First-principles data

crystal	space group	system	theory	remark	surface energy [J/m2]
(110) full-Heusler Ru<sub>2</sub>SiTi surface	-	film 10.5 angstroms in thickness	optB88-vdW	doubtful: it includes the strain energy of another functional's geometry	2.58
(100) HNSr surface	No. 63	film 12.9 angstroms in thickness	DFT (r2SCAN)	-	0.48
(110) AgCuInSc surface	No. 216	film 13.8 angstroms in thickness	HSE12	doubtful: it includes the strain energy of another functional's geometry	1.30
(11-20) CdPb<sub>2</sub>SeTe<sub>2</sub> surface	No. 156	film 6.6 angstroms in thickness	MS1	doubtful: it includes the strain energy of another functional's geometry	0.32
(11-20) C<sub>2</sub>HfTaV surface	No. 160	film 4.7 angstroms in thickness	hybrid DFT (HSE06)	doubtful: it includes the strain energy of another functional's geometry	3.18
(10-10) Hf<sub>2</sub>Si surface	No. 189	film 12.5 angstroms in thickness	r2SCAN+SOC	-	2.28
(10-10) BiKS<sub>2</sub> surface	No. 164	film 3.5 angstroms in thickness	DFT-PBEsol	-	0.53
(001) AgAu surface	No. 74	film 14.2 angstroms in thickness	MACE-MPA-0 (machine-learned potential)	-	0.83